Task: estimate the r2SCAN meta-GGA result for the V_O–Al_Ti center in antiferrodistortive STO (charge +1, on the O site with 2 Ti at 1.96 Å and 4 Sr at 2.76 Å).
Answer: Q_O (Bader, single atom at r = 4.7 Å from the defect centre) -1.29 e and Q_O (Bader, single atom at r = 5.0 Å from the defect centre) -1.25 e

Task: estimate the binary-encounter-Bethe (BEB) theory on G0W0 levels//ωB97X-D3(BJ) result for gaseous CoH2F (name: fluorodihydridocobalt) (remark: not checked against measurements; a ground state's spin is unsure; a species has a lower, rearranged form).
Answer: total cross section for ionization by electron impact at 100 eV 6.16 Å², total cross section for ionization by electron impact at 200 eV 5.67 Å², total cross section for ionization by electron impact at 500 eV 3.87 Å² and total cross section for ionization by electron impact at 1000 eV 2.52 Å²